* BF₃ adsorption on fluorinated bixbyite In₂O₃(111), bridging F coverage 3.4 nm⁻², non-dissociative adsorption, θ = 0.56 nm⁻²: r2SCAN+rVV10 shortest F-In bond length between adsorbate and surface 2.25 Å, shortest B-O bond length between adsorbate and surface 1.45 Å, largest B-F bond length change, adsorbed minus free molecule 0.135 Å